Calculated properties

formula	symmetry	system	functional	remark	quadrupole coupling constant C$_Q$(²⁷Al) [MHz]	spin density integrated over the atom's Voronoi cell [electrons]
wurtzite AlN	P63mc	O on N's site next to Zr on Al's site, charge 0, spin 1, about Cs symmetry, nucleus: Al with 1 O at 1.82 Å and 3 N at 1.85 to 1.88 Å, 3.21 Å from the atom with the most spin, mean of 2 alike	r2SCAN on HSE06 geometries	the ground state is unsure	8.74	0.008